Calculated properties

Q: What does r²SCAN give for Ga2AlN3 [P3m1] (-1.5% uniaxial strain along [0001])?
A: The length of lattice vector a is 3.162 Å, the unit cell dimension c is 7.611 Å, the calculated density is 5.253 g/cm^3, the average nearest-neighbor distance is 1.908 Å, the shortest Ga–neighbor distance in the first coordination shell is 1.933 Å and the distance from gallium to the furthest atom in its first coordination sphere is 1.948 Å.

Task: estimate the r²SCAN result for NbScGe [P4/nmm].
Answer: length of lattice vector a 3.919 Å, unit cell dimension c 7.417 Å, calculated density 6.138 g/cm^3, average nearest-neighbor distance 2.797 Å and mean separation ⟨d⟩ between germanium and its 9 closest neighbors 2.814 Å

Task: estimate the r²SCAN result for PtZrGe [P6₃mc].
Answer: length of lattice vector a 4.298 Å, unit cell dimension c 6.746 Å, calculated density 11.05 g/cm^3 and average nearest-neighbor distance 2.628 Å

Q: What does r²SCAN give for In₅P₃Sb₂ [Imm2]?
A: The length of lattice vector a is 4.354 Å, the b-axis length is 21.88 Å, the unit cell dimension c is 6.131 Å, the calculated density is 5.178 g/cm^3 and the average nearest-neighbor distance is 2.608 Å.